First-principles data

HSE06 on r2SCAN geometries gives a Ga atom (bonded to 5 O; 3.51 Å from the defect) at interstitial H (charge -1; as a hydroxyl; nearest metals Ga at 2.3 Å, Ga at 2.6 Å, In at 2.7 Å, Ga at 2.8 Å and Ga at 3.1 Å) in a-In-Ga-O (cation ratio In:Ga = 1:5) (remark: such values missed their lab check; a learned potential made the glass; metals trap two of the electrons, and in HSE06 such forms are almost never as stable as charge +1) a quadrupole coupling C_Q of ⁷¹Ga of -11.0 MHz.